| Crystal | Space group | Theory | Density of states at the Fermi level [per eV per atom] |
|---|---|---|---|
| Y4HfP5 | I4/mmm | DFT (r2SCAN) | 0.18 |
| Ag2CrF6 | P-1 | r2SCAN+U | 0.084 |